Q: What does PET-OMat-S (machine-learned potential) give for Al1 Co1 Li1 Nb1 [F-43m] (uniaxial strain ∥ [110]: -2.4%, transverse dimensions constant)?
A: The strain energy is 6.694 meV/atom and the tension-positive uniaxial stress is -6.840 GPa.

Q: What does r2SCAN give for Be1 Cd1 Se3 Zn1 [Imm2] (ε_[010] = -3.6%, uniaxial)?
A: The strain energy is 7.854 meV/atom and the tension-positive uniaxial stress is -3.056 GPa.

Q: What does EAM (force field) give for A15 Ta3Au (ε_[110] = +1.2%, uniaxial)?
A: The strain energy is 0.975 meV/atom and the tension-positive uniaxial stress is 1.394 GPa.

Q: What does MACE-MPA-0 (machine-learned potential) give for B5 Ga2 N6 P1 [R3m] ((0001) plane strained biaxially by -1%)?
A: The strain energy is 2.295 meV/atom and the avg. in-plane stress (+ = tension) is -4.565 GPa.

Q: What does r2SCAN give for Mo3 Nb4 V2 [P-3m1] ((0001) plane strained biaxially by +1%) (remark: doubtful)?
A: The strain energy is 2.130 meV/atom.

Task: estimate the r2SCAN+SOC result for Pt1 Si1 Zr1 [Pnma] (uniaxial strain ∥ [001]: +2%, transverse dimensions constant).
Answer: strain energy 7.102 meV/atom and tension-positive uniaxial stress 6.732 GPa

Task: estimate the MACE-MPA-0 (machine-learned potential) result for Cu1 Ni4 Pt4 [I4/mmm] ((110) plane strained biaxially by -1.5%).
Answer: strain energy 4.315 meV/atom and avg. in-plane stress (+ = tension) -3.578 GPa

Task: estimate the SevenNet-l3i5+D3(BJ) (machine-learned potential) result for ordered In0.4Al0.6P [R3m] ((10-10) plane strained biaxially by +0.75%).
Answer: strain energy 1.075 meV/atom and avg. in-plane stress (+ = tension) 1.036 GPa